Simulation summary

Task: estimate the GGA-PBEsol result for Al3 Pt2 Sr2 (space group C2/m).
Answer: energy of formation -0.81 eV/atom

Q: What does r²SCAN give for Fe3CoNi (space group P4mm) (remark: doubtful: it includes the strain energy of another functional's geometry)?
A: The energy of formation is 0.01 eV/atom.

Task: estimate the r²SCAN result for Sc2 Zn1 (space group I4/mmm).
Answer: energy of formation -0.25 eV/atom

Task: estimate the GGA-PBEsol result for C8 Si4 Ta3 Zr1 (space group P1).
Answer: energy of formation -0.01 eV/atom

Task: estimate the SCAN+rVV10 result for Fe2 S4 V1 (space group Pm) (remark: doubtful: it includes the strain energy of another functional's geometry).
Answer: energy of formation -0.64 eV/atom

Task: estimate the MACE-MPA-0 (machine-learned potential) result for La3ScO6 (space group R3).
Answer: energy of formation -3.56 eV/atom

Q: What does GGA-PBEsol give for Co5 Cu2 (space group C2/m)?
A: The energy of formation is 0.09 eV/atom.

Task: estimate the PET-OMat-S (machine-learned potential) result for In1 Mg1 Sc3 (space group Cmcm).
Answer: energy of formation -0.23 eV/atom

Task: estimate the DFT-LDA result for CuAu2Te4 (space group C2/m) (remark: doubtful: it includes the strain energy of another functional's geometry).
Answer: energy of formation -0.04 eV/atom

Task: estimate the r²SCAN result for ordered Rb0.5Li0.5HCl2 (space group I222).
Answer: energy of formation -1.36 eV/atom

Task: estimate the PET-OMat-S (machine-learned potential) result for Mg1 Pt1 Sn1 (space group P-62m).
Answer: energy of formation -0.62 eV/atom

Q: What does DFT-LDA give for ScRh6Ga5 (space group Cmmm) (remark: doubtful: it includes the strain energy of another functional's geometry)?
A: The energy of formation is -0.81 eV/atom.

Q: What does vdW-DF3-opt1 give for ordered Hf1.5Zr1.5In4 (space group Amm2) (remark: doubtful: it includes the strain energy of another functional's geometry)?
A: The energy of formation is -0.13 eV/atom.

Q: What does HSE give for As4 Hf2 Ni4 Zr1 (space group I-42m)?
A: The energy of formation is -0.85 eV/atom.

Q: What does optB86b-vdW give for Ni2 Pd4 Sn1 Sr2 (space group C2) (remark: doubtful: it includes the strain energy of another functional's geometry)?
A: The energy of formation is -0.39 eV/atom.

Q: What does r²SCAN give for Ce3 In4 La1 Pt16 (space group P-43m)?
A: The energy of formation is -0.88 eV/atom.

Q: What does DFT-LDA give for Pb3 S2 Se2 Sn5 Te4 (space group I4mm) (remark: doubtful: it includes the strain energy of another functional's geometry)?
A: The energy of formation is -0.42 eV/atom.

Task: estimate the BEEF-vdW result for K2NaNbO4 (space group I-4) (remark: doubtful: it includes the strain energy of another functional's geometry).
Answer: energy of formation -2.29 eV/atom

Task: estimate the r²SCAN result for Zr3ScFeCo3 (space group C2/c).
Answer: energy of formation -0.29 eV/atom

Q: What does HSE give for C1 Cr2 N3 Ti2 (space group R-3m) (remark: doubtful: it includes the strain energy of another functional's geometry)?
A: The energy of formation is -0.94 eV/atom.

Task: estimate the HSE result for La1 Pd2 Sn2 (space group C2/m) (remark: doubtful: it includes the strain energy of another functional's geometry).
Answer: energy of formation -0.96 eV/atom

Q: What does GGA-PBEsol give for Hf2 N3 Y1 (space group P-3m1)?
A: The energy of formation is -1.91 eV/atom.

Q: What does HSE06+D3(BJ) give for S4 Sb1 V1 (space group C2/m) (remark: doubtful: it includes the strain energy of another functional's geometry)?
A: The energy of formation is -0.76 eV/atom.

Task: estimate the HSE result for KNa2Au3P2 (space group R-3m).
Answer: energy of formation -0.47 eV/atom

Task: estimate the DFT-LDA result for BaGa4O7 (space group P63/m) (remark: doubtful: it includes the strain energy of another functional's geometry).
Answer: energy of formation -2.46 eV/atom

Task: estimate the HSE result for Bi1 Nb1 Zr3 (space group C2/m) (remark: doubtful: it includes the strain energy of another functional's geometry).
Answer: energy of formation -0.19 eV/atom

Task: estimate the DFT-LDA result for ordered In0.2Ga0.4Al0.4P (space group I-4m2) (remark: doubtful: it includes the strain energy of another functional's geometry).
Answer: energy of formation -0.45 eV/atom

Q: What does MACE-MPA-0 (machine-learned potential) give for TaNb9 (space group P4/mmm)?
A: The energy of formation is 0.00 eV/atom.

Q: What does r2SCAN+SOC give for P2 Rh1 Ru1 Sr1 (space group I-4m2) (remark: doubtful: it includes the strain energy of another functional's geometry)?
A: The energy of formation is -1.09 eV/atom.

Task: estimate the MS2 result for As2 Ba3 La3 P1 Se3 (space group Cm) (remark: doubtful: it includes the strain energy of another functional's geometry).
Answer: energy of formation -1.83 eV/atom

Task: estimate the HSE result for ordered ScP0.5As0.5 (space group R-3m) (remark: doubtful: it includes the strain energy of another functional's geometry).
Answer: energy of formation -1.66 eV/atom

Task: estimate the GGA-PBEsol result for As1 S2 Y3 (space group P-3m1).
Answer: energy of formation -1.98 eV/atom